Calculated properties

## HfO<sub>2</sub>(-111) (monoclinic, clean surface), C atom (in C9H24HfN3; bonded to 2 H, N and C; one of 3 alike) of the adsorbed product of the step Hf(NEtMe)4 → Hf(NEtMe)3* + NEtMe*, surface coverage 0.76 nm⁻²
HSE06 ΔSCF on r²SCAN+rVV10 geometries results
remark: not checked against measurements; the product may have lower forms
C 1s BE shift from C with 2 H, N and C as bonded neighbors in TEMAH vapor: 0.16 eV

## α-cristobalite SiO2(101) with 4.9 F per nm², reaction Si* + F* + C2H6(g) → Si(C2H5)* + HF(g) at a top Si atom (originally bonded to 3 O and 1 F), 1.63 nm² cell
ωB97M-V//r²SCAN+rVV10 results
remark: not checked against measurements
reaction energy of the ligand's uptake: 1.33 eV

## atomic boron adsorbed on NiSi(111) exposing both Ni and Si atoms
r²SCAN+rVV10//rev-vdW-DF2 results
remark: the same calculation in rev-vdW-DF2 missed its lab check
formation energy ΔE<sub>f</sub> with respect to gaseous BH<sub>3</sub> and H<sub>2</sub>: -1.03 eV

## Cl substituting for Al at the Σ3 (112)[1-10] symmetric tilt grain boundary in IrAl with the CsCl structure, solute coverage of one atom per 0.88 nm²
RPBE results
remark: not checked against measurements
solute-induced change in the work of separation per solute atom in the Rice-Wang model, lowest-energy site on either fracture surface (negative = embrittling): -4.09 eV

## the first transition state in the aqueous cleavage of the Ga-O bond of Ga(OH)2(H2O)-OGa(OH)2(H2O) (a cluster model of Ga2O3) by NH3, 3 further explicit waters, etchant at 1 mol/L, a path on which the metal first binds the new group; at this point: Ga-N forms
B3LYP-D4/C-PCM results
Ga–O distance to the leaving group: 1.903 angstrom
imaginary-mode frequency ν<sub>i</sub> (magnitude): 146 1/cm
bond-forming Ga–N distance: 2.872 angstrom
∠(incoming group···central atom–leaving group): 70 deg

## interstitial P at the Σ3 (111)[1-10] symmetric tilt grain boundary in bcc W, one P atom per 0.17 nm² of boundary, pulled along its normal at 0 K with the lateral lattice held, 30-site bicrystal 4.5 Å across at its narrowest with boundaries 14 Å apart, strain counted from the clean bicrystal's length, tension positive
PBEsol results
normal stress under 14.25% tensile strain: 26.2 GPa
normal stress under 15% tensile strain: 20.6 GPa

## In2O3 (Ia-3) with Tl on 6.25% of the In sites (1.9×10²¹ cm⁻³), periodic array of neutral dopants, site beside 6 O, at the undoped r2SCAN lattice, site symmetry 2, no spin-orbit coupling
LAK on r²SCAN geometries results
remark: the same calculation in HSE06 missed its lab check; another form is close in energy, and other methods may prefer it; other states lie between the host-like edges
theoretical ΔE<sub>g</sub> on doping (host-like band edges): -0.159 eV

## otherwise H-covered Si(110), reaction BCl3(g) → BCl2* + Cl* (dissociative adsorption) at two top atoms that surface each other across a trough (bare Si and bare Si), 1.25 nm² cell
r²SCAN+rVV10 results
zero-point correction to ΔE<sub>rxn</sub>, from the separated reactants to the product: 0.04 eV

## the aqueous cleavage of the Si-O bond of Si(OH)3-OTi(OH)3 (a cluster model of a silicate of Ti) by HF, 3 further explicit waters, etchant at 1 mol/L, associative path
LC-ωPBE-D3(BJ)/SMD//B3LYP-D4 results
remark: this method missed its lab check; the metal has fewer neighbors than in many solids, so may react far more easily than its film; the metal may hold too few waters; forms with a further bridge, which can be much lower, were left out
Δ‡G at 25 °C (greatest increase from the reactants or any preceding local minimum): 50.4 kJ/mol
log10 of the Eyring rate constant per bond (s⁻¹) at 25 °C and 1 M etchant: 4.0

## reaction Ta(CH3NCH2)* → Ta* + CH3NCH2* on N-terminated ε-TaN(10-11)
harmonic transition-state theory on rev-vdW-DF2 results
remark: this method missed its lab check on barriers
200 °C forward rate constant, log10(k/s⁻¹): -2.2
300 °C forward rate constant, log10(k/s⁻¹): 0.4
400 °C forward rate constant, log10(k/s⁻¹): 2.2
log10(k<sub>rev</sub>/s⁻¹) at 300 °C, per site at unit coverages: 3.6

## ruthenium (0001) bearing a complete H adlayer in the fcc positions, N atom (in NH; bonded to H, and to 3 Ru of the surface) of reacted atomic N (turned into NH (with H from the slab, on Ru)), surface coverage 0.99 nm⁻²
r²SCAN+rVV10 results
remark: other products may be lower
N-H bond distance: 1.02 angstrom
shortest N(adsorbate)–Ru(surface) bond length: 1.99 angstrom
longest N–Ru bond length to the surface: 2.00 angstrom
perpendicular height above the outermost heavy atom of the adsorbate-free substrate: 1.4 angstrom

## N impurity replacing O at the 180° DW on (100) in the polar o-phase (Pca2_1) of ZrO<sub>2</sub>, with the tetragonal pattern reversed and the polar layers in register, charge -1, defect at (0.25, 0.25, 0.25) of the non-polar parent's cell, 4-fold O site, one defect per 51 Å² of wall
HSE06 on r²SCAN+rVV10 geometries results
remark: not checked against measurements; uncorrected for its images' field, which can attract the wall
defect–domain-wall binding energy (positive = attractive): -0.009 eV
absolute energy difference between the two domains: 0.002 eV